crystal & system & functional & remark & result \\
\hline
AlN(0001) under H coverage & neutral P atom on N's site, H on three top atoms in four, 1.00 nm² cell & r2SCAN+rVV10 & this method missed its lab check; includes a rearrangement of the surface & segregation energy from the sixth atomic layer to the second atomic layer (negative if favourable) -2.21 eV \\
(111)B-oriented GaAs with a clean 2×2 surface & neutral Ge atom on Ga's site, 1.66 nm² cell & rev-vdW-DF2//r2SCAN+rVV10 & r2SCAN+rVV10 missed its lab check; includes a rearrangement of the surface; its electronic state is in doubt & energy change on moving the atom from the sixth layer to the second layer -0.22 eV \\
(111)B-oriented GaAs with a clean 2×2 surface & neutral Mg atom on Ga's site, 1.66 nm² cell & HSE06-D3(BJ)//r2SCAN+rVV10 & r2SCAN+rVV10 missed its lab check; may include the trapping of the dopant's carrier & energy change on moving the atom from the sixth layer to the second layer -0.24 eV; ΔE$_{seg}$ (L6 → L4), <0 favourable -0.09 eV \\
H-covered (000$\bar{1}$) surface of AlN & neutral B atom on Al's site, H on three top atoms in four, 1.00 nm² cell & ωB97M-V//r2SCAN+rVV10 & r2SCAN+rVV10 missed its lab check & energy change on moving the atom from the sixth layer to the second layer -0.91 eV; ΔE$_{seg}$ (L6 → L4), <0 favourable -0.07 eV \\
clean GaN(0001)-(2×2) with Ga adatoms & neutral Sb atom on N's site, 1.05 nm² cell & r2SCAN+rVV10 & this method missed its lab check; a structure isn't fully relaxed; includes a rearrangement of the surface; its electronic state is in doubt & energy change on moving the atom from the sixth layer to the second layer -3.44 eV \\